First-principles data

- CH2NCH adsorbed on the nitrogen-terminated (10-11) face of epsilon-phase TaN: rev-vdW-DF2 nearest-neighbour C_ads–Ta_surf distance 2.15 angstrom, nearest-neighbour N_ads–Ta_surf distance 2.16 angstrom, C–H bond length in the adsorbate 1.10 angstrom, r_max(C–N), adsorbate-internal bonds 1.45 angstrom